Simulation summary

PET-MAD-S 1.6+D3(BJ) (machine-learned potential) predicts that monoclinic HfRuI4Br2 (space group #12) has a polycrystalline shear modulus in the Voigt-Reuss-Hill approximation of 12.29 GPa, an aggregate Young's modulus Y (VRH) of 29.31 GPa, a highest Γ-point phonon frequency of the simulation cell of 228.1 cm⁻¹ and a ν (Hill average) of 0.193.

PBEsol predicts that BaCa (space group P-3m1) has a phonon-limited in-plane resistivity ρab at 300 K of 49.11 μΩ cm, a phonon-limited resistivity along the c axis at 300 K of 70.83 μΩ cm, an EPC constant λ of 0.352 and an electron mean free path at 300 K of 4.680 nm.

PET-OMat-S (machine-learned potential) gives NbRh2Al3 (space group P4/mmm) a bulk modulus B of 167 GPa.

HSE06 predicts that rhombohedral Al5P3BiSb (space group #160) ([1-100], [0001] shear strain component = +5.4%) has a strain energy per atom of 7.051 meV atom⁻¹ and a shearing stress (τ) of 1.694 GPa.